Simulation summary

bare Ru(0001) slab, reaction Ru(tmm)(CO)3 → C7H5O3Ru* + H* (by C-H scission; Ru(tmm)(CO)3 = tricarbonyl(trimethylenemethane)ruthenium) at a full inhibitor layer of ethanol (bound by EtOH → C2H5O* + ½ H2; 5.7 per nm²), less one molecule per cell,, lateral cell area: 1.57 nm² / r2SCAN+rVV10 (remark: the inhibitors move aside, over an unknown barrier) / reacting C-H distance at the transition state: 1.58 Å / reacting H-Ru distance at the transition state: 1.66 Å / reacting C-Ru distance at the transition state: 2.18 Å
bare W(110) slab, reaction Mo(C6H6)2 → C12H11Mo* + H* (by C-H scission) at a full inhibitor layer of bis(dimethylamino)dimethylsilane (bound by SiMe2(NMe2)2 → SiC4H12N* + C2H6N*; 1.3 per nm²), less one molecule per cell,, lateral cell area: 1.48 nm² / r2SCAN+rVV10 / reacting C-H distance at the transition state: 1.62 Å / reacting H-W distance at the transition state: 1.80 Å / reacting C-W distance at the transition state: 2.16 Å